DFT results

MoCl₃ (R3̄c) by DFT (LDA) -> lowest optical phonon frequency at Γ (imaginary shown as negative) 117.2 cm^-1
ScCu₂Ga₃ (P6/mmm) by PET-OMat-S (machine-learned potential) -> lowest optical phonon frequency at Γ (imaginary shown as negative) -59.33 cm^-1
LaMn₂AlGaSi (P4mm) by DFT-PBEsol -> lowest optical phonon frequency at Γ (imaginary shown as negative) 75.54 cm^-1
Cr₃SnGe₂ (P6/mmm) by HSE12s -> lowest optical phonon frequency at Γ (imaginary shown as negative) 97.00 cm^-1